With B3LYP-D4/C-PCM with no outer waters, we obtain for aqueous [MoO3(H3SiO4)]⁻ (tetrahedral, singlet, ligand bound by 1 O, protonated at O ×3; ligand, in any protonation state: silicate) a r(Mo–O_lig) of 1.907 Å and a Mo–O distance (terminal oxo) of 1.736 Å.